* Ca8Cr3RhV4O24 (P-1): DFT-r2SCAN B_0 194 GPa
* Bi6Sn4Te5 (P-3m1): r²SCAN+rVV10 B_0 36 GPa
* AlGe8Sb (Pmn21): r²SCAN+rVV10 B_0 68 GPa
* ScTaO₄ (P-42₁m): DFT-r2SCAN B_0 217 GPa
* Cd₄SnGe₂SiAs₈ (P-4): r²SCAN+rVV10 B_0 64 GPa
* Au₄CdP₁₂ (P2₁/c): DFT-r2SCAN B_0 77 GPa
* LiDy₂NbO₆ (R3): DFT-r2SCAN B_0 60 GPa
* GaMo₄O₆ (P4/mbm): DFT-r2SCAN B_0 164 GPa
* MgCd₂In₂As₂Se₂S (Imm2): DFT-r2SCAN B_0 54 GPa
* FePdSb2Te2 (P21): DFT-r2SCAN B_0 76 GPa
* Li₃Ca₄NbSi₄ (P-43m): DFT-r2SCAN B_0 46 GPa
* MoSeS (P-3m1): r²SCAN+rVV10 B_0 54 GPa
* Cd₂In₆Sn₂AsP₉ (P2): r²SCAN+rVV10 B_0 68 GPa
* Na₅Ca₂N (P-3m1): r²SCAN+rVV10 B_0 15 GPa
* Y2Ru (Fm-3m), no spin: DFT-r2SCAN B_0 75 GPa
* CuPdO₃ (P-1): r²SCAN+U B_0 173 GPa
* WRe₂B (Cmcm): DFT-r2SCAN B_0 378 GPa
* Ti₅Al₈B₂₆ (P6/mmm): DFT-r2SCAN B_0 216 GPa
* Ti3MoC4 (R-3m): DFT-r2SCAN B_0 289 GPa
* Cu₃Zn₂AsO₆ (R-3c): DFT-r2SCAN B_0 155 GPa
* Ba₂YCoO₅ (P2₁/c): r²SCAN+U B_0 87 GPa
* Sb(BO₃)(TeO₃) (P2₁): r²SCAN+rVV10 B_0 52 GPa
* Zr8Re (C2/m): DFT-r2SCAN B_0 97 GPa
* Li₂NiGe₃O₈ (P4₃32): r²SCAN+U B_0 148 GPa
* Cu3Rh4O8 (R-3m): DFT-r2SCAN B_0 155 GPa
* Sb₂Te (P-3m1): r²SCAN+rVV10 B_0 39 GPa
* CuAu-ordered GaAlN₂ (P-4m2): DFT-r2SCAN B_0 204 GPa
* ScGeTe₃ (R-3): DFT-r2SCAN B_0 18 GPa
* ScC (Immm): DFT-PBEsol B_0 136 GPa
* Ni2RhIr2 (C2/m): DFT-r2SCAN B_0 284 GPa
* ThCuSi (P6₃/mmc): DFT-r2SCAN B_0 120 GPa
* CaMgSn₂Sb₄ (R-3m): r²SCAN+rVV10 B_0 51 GPa